First-principles data

CsNi(SCN)3 (P2_1/c, #14) by DFT (r2SCAN) => Néel temperature T_N 3.5 K, MFA critical temperature T_c 16 K, T_CW 13 K, width of the magnon spectrum 8.2 meV, maximum spin-wave velocity 0.92 km/s
BaRh2In9 (P6/mmm, #191) by DFT (r2SCAN) => mean Bader charge on barium atoms 1.29 e, mean Bader charge on rhodium atoms -1.01 e, mean Bader charge on indium atoms 0.08 e
TaFePt2 (P4/mmm, #123) by DFT (r2SCAN) => bare conduction-electron plasma energy E_p 3.61 eV, lowest of the three principal unscreened plasma energies 2.72 eV, energy of the lowest-lying plasmon 14.06 eV, total solar absorptance of an opaque surface 40 %, visible transmittance T_vis at a film thickness of 10 nm 16 %, bandwidth of hyperbolic dispersion 0.00 eV
BaPdScSe3 (P21/m) by r2SCAN+rVV10 => Re ε_r at 633 nm wavelength 8.4, imaginary part of the relative permittivity at 633 nm 2.0
Mn3Co (Immm, #71) by r2SCAN+SOC => orbital moment per Co atom (M ∥ a) 0.049 Bohr magnetons, orbital magnetic moment of cobalt with spins along the b axis 0.048 Bohr magnetons
Ba3Pb2BiO9 (P-1, #2) by DFT (r2SCAN) => Ba 5p electron count per atom (filled states) 5.9, occupied Ba 5p band center relative to the Fermi level -12.09 eV, Pb 6s electron count per atom (filled states) 1.0, occupied Pb 6s band center relative to the Fermi level -7.85 eV, Pb 6p electron count per atom (filled states) 0.9, occupied Pb 6p band center relative to the Fermi level -4.55 eV
CsRbMgPb (Ama2) by DFT (r2SCAN) => mean Bader charge on cesium atoms 0.64 e, mean Bader charge on rubidium atoms 0.70 e, mean Bader charge on magnesium atoms 0.97 e, mean Bader charge on lead atoms -2.31 e
TaMo (P2_1/m, #11) by DFT (r2SCAN) => plasma frequency ω_p 6.00 eV, square root of the mean-square Fermi velocity 6.65 ×10⁵ m/s, ρλ 9.70 ×10⁻¹⁶ Ω m², smallest principal plasma frequency 5.39 eV, highest plasma frequency ω_p in any direction 6.43 eV, ρλ product along the best axis 8.39 ×10⁻¹⁶ Ω m²
Ca2YScS4 (P2/m) by DFT (r2SCAN) => ρ × λ (worst axis) 24.8 ×10⁻¹⁶ Ω m²
CaAl2B28 (P1, #1) by DFT (r2SCAN) => mean Bader charge on calcium atoms 1.45 e, mean Bader charge on aluminum atoms 2.41 e, mean Bader charge on boron atoms -0.22 e
Ta3W4Mo2 (P-3m1, #164) by DFT (r2SCAN) => Re ε_r at 633 nm wavelength -3.7, imaginary part of the relative permittivity at 633 nm 25
MgCuSn (P6_3mc, #186) by DFT (r2SCAN) => plasma frequency ω_p 6.62 eV, square root of the mean-square Fermi velocity 8.42 ×10⁵ m/s, ρλ 10.1 ×10⁻¹⁶ Ω m², smallest principal plasma frequency 6.52 eV, highest plasma frequency ω_p in any direction 6.82 eV, ρλ product along the best axis 8.77 ×10⁻¹⁶ Ω m²
K2Np2O7 (Imma) by r2SCAN shifted to the HSE06 gap => static refractive index n(0) 1.99, electronic part of the relative permittivity (ε_el) 3.94, optical constant n at 589 nm 2.04, long-wavelength birefringence 0.035, refractive-index anisotropy at 589 nm 0.036, ν_d 23
C5H4CuN2O4 (P2_1/c, #14) by r2SCAN+rVV10 => effective density of states in the valence band at 300 K 1.9e+20 cm^-3, energy separation to the next valence band of the same spin 0.18 eV
CuC5O2N2H3Br (Pmc2_1, #26) by r2SCAN+rVV10 => Cu 3d contribution to N(E_F) in states per eV per Cu atom 0.94, C 2p contribution to N(E_F) in states per eV per C atom 0.006, O 2p contribution to N(E_F) in states per eV per O atom 0.072, N 2p contribution to N(E_F) in states per eV per N atom 0.065, H 1s contribution to N(E_F) in states per eV per H atom 0.002, Br 4p contribution to N(E_F) in states per eV per Br atom 0.28
CsPrW2O8 (C2/c, #15) by DFT (r2SCAN) => electron band mass 3.90 m0
Ba4PbS5 (I4) by r2SCAN+rVV10 => stiffness matrix element C11 98.2 GPa, stiffness matrix element C12 26.6 GPa, stiffness matrix element C13 15.5 GPa, stiffness matrix element C33 97.2 GPa, stiffness matrix element C44 16.2 GPa, stiffness matrix element C66 27.4 GPa
Sr2InMoO6 (I4/mmm, #139) by r2SCAN+U => energy separation to the next valence band of the same spin 1.48 eV
SrLa2Te3 (Immm, #71) by r2SCAN+rVV10 => EFG tensor eigenvalue V_zz for Sr -0.50 ×10²¹ V/m², asymmetry parameter of the electric field gradient at Sr 0.24, Sr quadrupolar coupling constant C_Q (absolute value) 3.69 MHz, highest nuclear quadrupole resonance frequency of strontium 0.612 MHz, EFG tensor eigenvalue V_zz for La 0.97 ×10²¹ V/m², asymmetry parameter of the electric field gradient at La 0.45
Ti4Ir2Pt3 (C2/m, #12) by DFT (r2SCAN) => volume 15.1 Å³ per atom
NiRhSn2 (P-3m1, #164) by DFT (r2SCAN) => nearest-neighbour bond length d(Ni–Sn) 2.61 Å, nearest-neighbour bond length d(Rh–Sn) 2.67 Å
MnPd14Ag (P4/mmm, #123) by DFT (r2SCAN) => volume 15.1 Å³ per atom
half-Heusler LuNiBi (F-43m, #216) by DFT (r2SCAN) => calculated minimum direct band gap 0.49 eV, calculated energy gap including spin-orbit interaction 0.14 eV
BaMgAuGa2 (Imm2) by DFT (r2SCAN) => Ba 5p electron count per atom (filled states) 6.0, occupied Ba 5p band center relative to the Fermi level -13.54 eV, Au 5d electron count per atom (filled states) 9.7, occupied Au 5d band center relative to the Fermi level -4.85 eV, Ga 4s electron count per atom (filled states) 1.4, occupied Ga 4s band center relative to the Fermi level -6.09 eV
Sr8In2Si (Immm, #71) by DFT (r2SCAN) => density of electronic states at ε_F 0.26 per eV per atom
Fr2NaEuBr6 (Fm-3m, #225) by r2SCAN+rVV10 => E_f -1.95 eV/atom
BaZn2GaSn (I4mm, #107) by DFT (r2SCAN) (remark: metallic, and in good metals electrons carry most of the heat) => electronic thermal conductivity κ_e at 300 K estimated using the Wiedemann-Franz law 26 W/mK, Pugh's ductility index (B/G) 1.79, longitudinal sound velocity 3.73 km/s, transverse speed of sound 2.11 km/s, v_m 2.35 km/s, Debye temp. 243 K, κ_L,min 0.53 W/mK
Na3CrN3 (Cmc2_1, #36) by r2SCAN shifted to the HSE06 gap => static refractive index n(0) 2.57, electronic part of the relative permittivity (ε_el) 6.61, optical constant n at 589 nm 2.84, long-wavelength birefringence 0.387, refractive-index anisotropy at 589 nm 0.813, E_onset (direct absorption, α = 1/μm) 1.66 eV
NaInTa(PO4)3 (R3c, #161) by DFT (r2SCAN) => EFG tensor eigenvalue V_zz for Na -0.70 ×10²¹ V/m², asymmetry parameter of the electric field gradient at Na 0.00, Na quadrupolar coupling constant C_Q (absolute value) 1.76 MHz, highest nuclear quadrupole resonance frequency of sodium 0.879 MHz, EFG tensor eigenvalue V_zz for In 2.69 ×10²¹ V/m², asymmetry parameter of the electric field gradient at In 0.00
Li2MoOF5 (Cm, #8) by hybrid DFT (HSE06) => largest sphere-integrated Mo moment magnitude 0.45 Bohr magnetons
TaFeCo2 (P4/mmm, #123) by DFT (r2SCAN) => density of electronic states at ε_F 0.62 per eV per atom
Sr2PtAgZn6 (C2/m) by DFT (r2SCAN) => average Bader volume of Sr 20.9 Å3, average Bader volume of Pt 29.8 Å3, average Bader volume of Ag 26.8 Å3, average Bader volume of Zn 19.1 Å3